Within r²SCAN+rVV10, one He atom in a-La<sub>2</sub>Si<sub>2</sub>O<sub>7</sub> (energetically preferred site in one glass model, centered 2.96 Å from the nearest atom of the unperturbed network, closest approach He–La at 2.96 Å, guest at rest) (remark: a learned potential made the glass) is found to have a harmonic vibrational frequency of the guest's highest mode with the glass atoms frozen of 140 cm^-1, a harmonic vibrational frequency of the guest's 2nd highest mode with the glass atoms frozen of 120 cm^-1 and a guest harm. vib. freq. (3rd highest, glass fixed) of 70 cm^-1.
One N2 molecule in a-Hf<sub>2</sub>Si<sub>2</sub>O<sub>5</sub>N<sub>2</sub> (at one cell's bottleneck, in a ring of 4 Hf, 2 Si, 1 N and 5 O atoms, centred 1.08 Å from the nearest atom of the undisturbed glass, closest contact N to O 2.35 Å, at the transition state) was studied in r²SCAN+rVV10 (remark: a learned potential made the glass; bonds of the glass change; for the intact gas, which may also react with the glass; the barrier is only a lower bound for its path), where its harmonic vibrational frequency of the guest's highest mode with the glass atoms frozen equals 2300 cm^-1, its harmonic vibrational frequency of the guest's 2nd highest mode with the glass atoms frozen equals 380 cm^-1, its guest harm. vib. freq. (3rd highest, glass fixed) equals 360 cm^-1, its 4th highest harmonic frequency of the guest (host atoms fixed) equals 300 cm^-1 and its 5th highest harmonic frequency of the guest (host atoms fixed) equals 210 cm^-1.